First-principles data

p(2×2) asymmetric-dimer reconstruction of clean Ge(100), O atom (in CO; bonded to C) of reacted Mo(CO)6 (split into C5MoO5 (on Ge) and CO (on Ge)), coverage 0.78 × 10¹⁴ cm⁻² by PBEsol ΔSCF on r2SCAN+rVV10 geometries (remark: its lab check passed, but had no case like this; other products may be lower; less sure, as electrons probably drifted into a level that the hole pulls down) → O 1s BE (vs. E_vac of the adsorbate-free surface, one-point calibration to experiment) 538.19 eV
bare monoclinic ZrO2(-111) substrate, ordered monolayer of the phosphonic acid C11H25O3P (R-PO(OH)2 → RPO3H* + H*, R = undecyl, H* on a surface anion), packing density 4.51 molecules/nm², 2 per supercell by BEEF-vdW on rev-vdW-DF2 geometries (remark: not checked against measurements; a proton has passed between the heads, so the equation gives their average form) → per-molecule reaction energy ΔE_r (from the uncoated surface and gaseous reactant, ΔE_r < 0 favorable) -2.43 eV
monoclinic HfO2, gold at the hafnium position, net magnetization 1 μB (q = -2), 0 μB (q = -3) by HISS (remark: it has rearranged away from the named sites; such values missed their lab check) → E(q = -2, R_eq of q = -3) − E(q = -2, R_eq of q = -2) 2.38 eV, E(q = -3, R_eq of q = -2) − E(q = -3, R_eq of q = -3) 1.71 eV
low-density amorphous InGaZnO4 (5.53 g/cm³), O vacancy (charge +1; the missing O was bonded to 1 Ga and 2 Zn; nearest metals Ga at 1.6 Å, Zn at 1.9 Å, Ga at 3.0 Å, Zn at 3.2 Å and Ga at 3.7 Å) by HSE06 (remark: not checked against measurements; a learned potential made the glass) → ΔE vs. the mean of the q+1 and q−1 charge states (state q never stable if ΔE > 0) 0.72 eV